Computed values

scalar-relativistic CCSD(T) run on pair of neutral H and Ti atoms in vacuum, zero of energy at infinitely separated atoms, lowest electronic state obtained (remark: not checked against measurements) finished: V(r = 0.25 Å) = 373.0 eV, V(r = 0.3 Å) = 256.7 eV, V(r = 0.35 Å) = 180.1 eV, V(r = 0.4 Å) = 128.5 eV, V(r = 0.45 Å) = 92.92 eV, V(r = 0.5 Å) = 68.29 eV